Simulation summary

CsNaRuBr6 (C2) by r2SCAN+rVV10 => E_form -1.01 eV per atom
AsPt3V12 (Pmmm) by DFT-r2SCAN => E_form -0.48 eV per atom
CuInTe4Y2 (Cmcm) by r2SCAN+rVV10 => E_form -1.10 eV per atom
Sr2ZnGa (P21/m) by DFT-r2SCAN => E_form -0.34 eV per atom
Ac2Cs5F12 (C2/m) by DFT-r2SCAN => E_form -3.39 eV per atom
IrMg (C2/m) by DFT-r2SCAN => E_form -0.39 eV per atom
BaCo2O7Sn2 (C2/m) by r2SCAN+U => E_form -1.92 eV per atom
Sr3Rh4Ge4 (Immm) by DFT-r2SCAN => E_form -0.75 eV per atom